{"compound": "Si–O bond scission in aqueous Si(OSiH3)F2-OSiH3, a molecular model of SiO2, by H2O with the aid of H3PO4", "system": "3 further explicit waters, etchant at 1 mol/L, associative path", "method": "ωB97M-V/C-PCM//B3LYP-D4", "remark": "this method missed its lab check", "ΔG(separated reactants → H-transfer TS3) at 25 °C [kJ mol⁻¹]": 45.4, "G(INT3, adduct) − G(separated reactants) at 25 °C [kJ mol⁻¹]": 43.1}
{"compound": "the aqueous cleavage of the Si-N bond of Si(NHSiH3)2(NH2)-NH2 (a cluster model of silicon nitride) by HO2⁻ (keeping its O-O bond)", "system": "3 further explicit waters, etchant at 1 mol/L, associative path", "method": "ωB97M-V/C-PCM//B3LYP-D4", "remark": "this method missed its lab check; in ωB97M-V/SMD it lies below a neighboring minimum, so is no barrier from that side", "Gibbs free energy of TS3 (Si-N bond cleavage) relative to the separated reactants at 25 °C [kJ mol⁻¹]": 20.6}